First-principles data

Within DFT (PBEsol), the Ga3NiSi2Y3(10-10) surface in P-62m (17.6 Å thick film) is found to have a density of states within about 0.2 eV of the Fermi energy of 0.434 states/eV per atom.
Within HSE06 hybrid DFT, the (10-10) surface of ScAgSn in P63mc (15.8 Å film) is found to have a density of states within about 0.2 eV of the Fermi energy of 0.272 states/eV per atom.
The (11-20) surface of ZrCo2P2 in P-3m1 (3.6 Å film) was studied in HSE06 hybrid DFT, where its density of states within about 0.2 eV of the Fermi energy equals 0.480 states/eV per atom.
the AsIn5P4(11-20) surface in R-3m (7.7 Å thick film) was studied in DFT (PBEsol) (remark: doubtful), where its density of states within about 0.2 eV of the Fermi energy equals 0.377 states/eV per atom.
The (11-20) surface of TaSi2C3 in P3m1 (8.5 Å film) was studied in r2SCAN meta-GGA, where its density of states within about 0.2 eV of the Fermi energy equals 0.313 states/eV per atom.
Within BEEF-vdW, the CoSiY(100) surface in P4/nmm (5.9 Å thick film) is found to have a density of states within about 0.2 eV of the Fermi energy of 0.941 states/eV per atom.
Within DFT (PBEsol), the (100) surface of Mn4CuO8 in C2/m (11.3 Å film) is found to have a density of states within about 0.2 eV of the Fermi energy of 0.322 states/eV per atom, a spin polarisation near the Fermi level of -51.83 % and a maximum spin magnetic moment on a single atom of 3.324 μB.
Co3MoNi4 in I4/mmm was studied in HISS, where its density of states within about 0.2 eV of the Fermi energy equals 0.317 states/eV per atom, its spin polarisation near the Fermi level equals -38.89 % and its maximum spin magnetic moment on a single atom equals 2.233 μB.
Within TASK, the BiSeY(100) surface in P4/nmm (10.6 Å thick film) (remark: doubtful) is found to have a density of states within about 0.2 eV of the Fermi energy of 0.185 states/eV per atom.
Within N12, the S4Ta3(0001) surface in P63/m (5.0 Å thick film) is found to have a density of states within about 0.2 eV of the Fermi energy of 0.452 states/eV per atom.
Within DFT-LDA, the AlPd2Sr(010) surface in Pmmn (13.8 Å thick film) (remark: doubtful) is found to have a density of states within about 0.2 eV of the Fermi energy of 0.406 states/eV per atom.
The (110) surface of IrRh4 in I4/m (8.5 Å film) was studied in r2SCAN meta-GGA, where its density of states within about 0.2 eV of the Fermi energy equals 1.388 states/eV per atom.
Within DFT (PBEsol), the La4OSn2(100) surface in I4/mmm (4.8 Å thick film) is found to have a density of states within about 0.2 eV of the Fermi energy of 1.336 states/eV per atom.
Within SOGGA, the GaPdSc(001) surface in Pnma (3.7 Å thick film) is found to have a density of states within about 0.2 eV of the Fermi energy of 1.227 states/eV per atom.
Within vdW-DF-cx, the K3Sb2(110) surface in C2/c (12.9 Å thick film) is found to have a density of states within about 0.2 eV of the Fermi energy of 0.718 states/eV per atom.
the Au2Sn3(11-20) surface in R-3c (10.9 Å thick film) was studied in HISS, where its density of states within about 0.2 eV of the Fermi energy equals 0.390 states/eV per atom.